Computed values

Task: estimate the TM result for Se substituting for I in Cs2CaCl2I2 (I4/mmm) (1 in 10).
Answer: M_tot per cell 1 μB and maximum local spin moment 0.505 μB

Task: estimate the DFT-r2SCAN result for a neutral Te vacancy defect (Vac_{Te}) (site 1 of 2) in La8GeTe4S3 (R-3m) (pure-element reservoirs, 32-atom supercell).
Answer: formation enthalpy 4.07 eV

Task: estimate the HSEsol result for a Ni atom occupying a Co lattice site (Ni_{Co}) in Li2CoCrO4 (P2/m) (on 1 of 8 sublattice sites).
Answer: theoretical energy gap between occupied and unoccupied states 2.139 eV, M_tot per cell 1 μB and maximum local spin moment 2.536 μB

Task: estimate the PBEsol+D3 result for the (110) surface of MgS2 (Pa-3) (8.6 Å film).
Answer: electron affinity χ 3.32 eV